DFT results

Sn3Si4C3 (space group R3m), +3% equibiaxial strain in (0001) by PBEsol => average in-plane stress (σxx + σyy)/2 (tensile > 0) 4.006 GPa
Sr2ZnTe2F2 (space group P-4m2), +3.6% biaxial strain in the (100) plane by TM => average in-plane stress (σxx + σyy)/2 (tensile > 0) 3.416 GPa
bismuth oxysulphide (space group P-3m1), +1% equibiaxial strain in (0001) by SOGGA11 => average in-plane stress (σxx + σyy)/2 (tensile > 0) 1.271 GPa
Ag3As11 (space group Cm), +2% (001) biaxial strain, out-of-plane dimension fixed by MACE-MPA-0 (machine-learned potential) (remark: doubtful: a label or description may not fit the structure that was computed) => average in-plane stress (σxx + σyy)/2 (tensile > 0) 1.526 GPa
SiGe3O8 (space group P-4), -2.4% biaxial strain in the (001) plane by rigid-ion Morse (force field) => average in-plane stress (σxx + σyy)/2 (tensile > 0) -1.925 GPa
CdZn3O4 (space group R3m), -2.4% equibiaxial strain in (11-20) by PBEsol => average in-plane stress (σxx + σyy)/2 (tensile > 0) -4.057 GPa
strontium indium oxide (space group Pnma), -3% (010) biaxial strain, out-of-plane dimension fixed by PBEsol => average in-plane stress (σxx + σyy)/2 (tensile > 0) -10.66 GPa
In4N2PSb (space group P3m1), -3% equibiaxial strain in (0001) by LDA => average in-plane stress (σxx + σyy)/2 (tensile > 0) -3.352 GPa
boron nitride (space group Fmm2), -2% equibiaxial strain in (010) by r2SCAN+rVV10 => average in-plane stress (σxx + σyy)/2 (tensile > 0) -24.94 GPa
Cu3Sn (space group P63/mmc), -1% equibiaxial strain in (0001) by PBEsol => average in-plane stress (σxx + σyy)/2 (tensile > 0) -1.816 GPa
AgAuSn8 (space group C222), +2% (100) biaxial strain, out-of-plane dimension fixed by HSE06 => average in-plane stress (σxx + σyy)/2 (tensile > 0) 2.222 GPa
LaLu3O6 (space group Pmn21), +2% biaxial strain in the (100) plane, other dimensions held by r2SCAN => average in-plane stress (σxx + σyy)/2 (tensile > 0) 6.366 GPa
copper(II) molybdate-III, -4.5% equibiaxial strain in (010) by r2SCAN (remark: not the ground state) => average in-plane stress (σxx + σyy)/2 (tensile > 0) -10.60 GPa
Sn4SSeTe2 (space group R3m), +2.4% equibiaxial strain in (11-20) by PBEsol => average in-plane stress (σxx + σyy)/2 (tensile > 0) 1.615 GPa
Rh2Ni3 (space group Immm), -1.5% equibiaxial strain in (100) by PBEsol (remark: doubtful: two programs disagree under PBEsol) => average in-plane stress (σxx + σyy)/2 (tensile > 0) -5.369 GPa
Sr2ZnO3 (space group Pnma), +2% biaxial strain in the (100) plane, other dimensions held by PBEsol => average in-plane stress (σxx + σyy)/2 (tensile > 0) 3.740 GPa
IrSnTe (space group P21/c), -4.5% equibiaxial strain in (001) by PBEsol => average in-plane stress (σxx + σyy)/2 (tensile > 0) -13.36 GPa
TaNbBi2 (space group Pmm2), +2% equibiaxial strain in (010) by N12 => average in-plane stress (σxx + σyy)/2 (tensile > 0) 2.150 GPa
Sr2AlO3H (space group I4mm), -3% equibiaxial strain in (110) by PBEsol => average in-plane stress (σxx + σyy)/2 (tensile > 0) -8.618 GPa
Y3Rh2Ag (space group P4/mmm), +0.75% equibiaxial strain in (001) by PBEsol => average in-plane stress (σxx + σyy)/2 (tensile > 0) 0.886 GPa
Nb2W5 (space group R-3m), +1% equibiaxial strain in (0001) by HSE06 (remark: doubtful: differences from other cells or methods may come from unequal k-meshes, smearings or other settings) => average in-plane stress (σxx + σyy)/2 (tensile > 0) 2.934 GPa
InGa2BSb3P (space group Cm), +2% equibiaxial strain in (010) by PBEsol => average in-plane stress (σxx + σyy)/2 (tensile > 0) 2.209 GPa
orthorhombic antimony(III) selenide, -3% equibiaxial strain in (010) by rVV10 => average in-plane stress (σxx + σyy)/2 (tensile > 0) -1.586 GPa
SrW2O6 (space group C2/m), -1.5% biaxial strain in the (001) plane, other dimensions held by PBEsol => average in-plane stress (σxx + σyy)/2 (tensile > 0) -5.499 GPa
Mo3SSe4Te (space group Cm), -3.6% biaxial strain in the (100) plane, other dimensions held by rVV10 => average in-plane stress (σxx + σyy)/2 (tensile > 0) -6.543 GPa
GeAsSe (space group Pnna), +3% (001) biaxial strain, out-of-plane dimension fixed by r2SCAN+D3(BJ) => average in-plane stress (σxx + σyy)/2 (tensile > 0) 2.861 GPa
ScZrTaO6 (space group P42nm), +2.4% (001) biaxial strain, out-of-plane dimension fixed by r2SCAN => average in-plane stress (σxx + σyy)/2 (tensile > 0) 9.615 GPa
Na2CuAg3Cl6 (space group C2), -2.4% biaxial strain in the (100) plane by r2SCAN (remark: doubtful: the cell's symmetry or starting geometry may have kept it from a lower structure) => average in-plane stress (σxx + σyy)/2 (tensile > 0) -0.443 GPa
GaB2P3 (space group P3m1), -0.8% equibiaxial strain in (0001) by WC (remark: doubtful: the k-mesh, or the interpolation on it, may be too coarse) => average in-plane stress (σxx + σyy)/2 (tensile > 0) -1.621 GPa
Ba3Ti2S6 (space group I4/mmm), -1% equibiaxial strain in (001) by HSE06 (remark: doubtful) => average in-plane stress (σxx + σyy)/2 (tensile > 0) -1.573 GPa
Sn6STe5 (space group P-3m1), -4.5% equibiaxial strain in (10-10) by LDA => average in-plane stress (σxx + σyy)/2 (tensile > 0) -3.095 GPa
Pb3CdTe4 (space group Pmmm), -2% biaxial strain in the (001) plane by PBEsol => average in-plane stress (σxx + σyy)/2 (tensile > 0) -1.876 GPa